Simulation summary

Formula; Symmetry; Case; Method; Remark; Theoretical band gap Eg [eV]
ordered IrPTe0.75S0.25; R3, No. 146; (0001) biaxial strain, ε = +3%; r2SCAN+D3(BJ); -; 0.98
Ti3Se2S4; C2/m, No. 12; at 2 GPa; HISS; doubtful; 0.59
ordered TaW0.5Mo0.5N2; Pmm2, No. 25; -; hybrid DFT (HSE06); -; 0.00
CaMgRh2N2; P4/mmm, No. 123; -; hybrid DFT (HSE06); -; 0.00
BaCu2As2; P4/nmm, No. 129; constrained to the BaCu2Sb2 lattice; hybrid DFT (HSE06); -; 0.00
YSc3In4; I4/mmm, No. 139; -; DFT-PBEsol; -; 0.00
NiAlP; F-43m, No. 216; -; hybrid DFT (HSE06); -; 0.00
TiW2MoSi8; Pmmm, No. 47; -; DFT-PBEsol; -; 0.00
YRh3Sn2; P6mm, No. 183; -; hybrid DFT (HSE06); -; 0.00
Mg5ZnTeS2Se3; P1, No. 1; -; PBE0; -; 3.88
LaLuAg2Cu2Zn6; Imm2, No. 44; -; hybrid DFT (HSE06); -; 0.00
Ca3MgRh4N4; I4/mmm, No. 139; -; r2SCAN+D3(BJ)-ATM; -; 0.00